Computed values

PBEsol gives Ca2ZrTiN4 (P4mm) an elastic constant C44 of 52.91 GPa.

MACE-MPA-0 (machine-learned potential) gives YTiS (P4/nmm, tetragonal) a lowest optical phonon at the zone centre (negative if imaginary) of 76.97 cm⁻¹.

PET-OMat-S (machine-learned potential) predicts that CuGe₄SSe₄ (R3m, rhombohedral) has a lowest optical phonon at the zone centre (negative if imaginary) of 22.35 cm⁻¹.

GFN1-xTB (tight binding) gives Si₄GeSn₃ (R3m, rhombohedral) (+2% biaxial strain in the (0001) plane) a volume of 26.7 Å³/atom.

optB88-vdW predicts that MoRu (P-6m2) has a volume of 14.9 Å³/atom.

PBEsol gives K2BaMo2O8 (R-3m) (-2% uniaxial strain along [1-100]) a lowest optical phonon at the zone centre (negative if imaginary) of -39.22 cm⁻¹, a mean electronic relative permittivity of 3.147 and a long-wavelength refractive index (mean over directions) of 1.774.

OFR2 predicts that W₄SiC₃ (Fmm2, orthorhombic) has a density of states within about 0.4 eV of the Fermi level of 0.252 states/eV per atom and an energy of mixing from WC and WSi in the P-6m2 structure of 318.6 meV/atom.

TPSS predicts that LuTlS₂ (R-3m, rhombohedral) (on the lattice of LaTlS2) has a calculated smallest direct gap of 1.754 eV.

HSE06+D3 predicts that YHSeS (Pm, monoclinic) has a density of 3.574 g/cm³, a mean distance to the nearest neighbour of 2.081 Å, a lattice constant a of 5.497 Å, a lattice constant b of 4.090 Å, a lattice constant c of 8.306 Å and a β of the conventional cell of 90.19 °.

HSE03 predicts that W₄Pd (Fmmm, orthorhombic) has a volume of 15.6 Å³/atom.

r2SCAN gives TiO₂ (C2/m, monoclinic) (on the lattice of ZrO2) a mean distance to the nearest neighbour of 1.917 Å and a mean distance from the Ti site to its 6 nearest neighbours of 2.086 Å.

CHGNet 0.3.0+D3(BJ) (machine-learned potential) gives RbKZnSn (P2₁/m, monoclinic) (+3.6% biaxial strain in the (001) plane, other dimensions held) (remark: doubtful: it relaxed to a cell whose proportions differ from the given one's by over 8%; without LO-TO splitting) a top optical phonon of 138 cm-1.

r2SCAN predicts that SrNiGe (P4/nmm, tetragonal) has a phonon-limited resistivity at 300 K of 58.1 μΩ cm.

B3PW91 gives MgCd4Se2Te3 (R3m) (at 4 GPa) a calculated smallest direct gap of 1.707 eV.

PBEsol+DMFT gives PbMn₂O₆ (P-31m, trigonal) (remark: not the ground state) a calculated band gap of 1.49 eV.

LDA predicts that KS₈ (I4/mmm, tetragonal) has a volume of 26.0 Å³/atom.

PET-OMat-S (machine-learned potential) predicts that SrBeSbH (P3m1, trigonal) has a volume of 19.3 Å³/atom.

vdW-DF3-opt2 gives rhombohedral Sb (+1% biaxial strain in the (11-20) plane) a calculated band gap of 0.00 eV. Experimentally, unstrained Sb (amorphous) has a band gap of 0.1 eV.

r2SCAN gives Sr₂Ag₂PAs (P-6m2, hexagonal) (at 3 GPa) a lowest optical phonon at the zone centre (negative if imaginary) of 64.61 cm⁻¹.

PBE0 predicts that Sr₃N₂ (C2/m, monoclinic) has a volume of 21.2 Å³/atom.

PBEsol+D3 gives Cs₂GeP₂ (Ibam, orthorhombic) a hole mass (harmonic mean over directions) of 0.812 m_e.

Stillinger-Weber (force field) gives CdZn₃S₃Te (P3m1, trigonal) (+1.5% uniaxial strain along [1-100], other dimensions held) an energy relative to the unstrained cell of 2.519 meV/atom and a uniaxial stress, positive in tension of 2.304 GPa.

TM gives Pb₃Si₂C₃ (Fmm2, orthorhombic) an energy of formation of 0.76 eV/atom.

r2SCAN predicts that AuBiO₂ (C2/m, monoclinic) (remark: without LO-TO splitting) has a top optical phonon of 654 cm-1.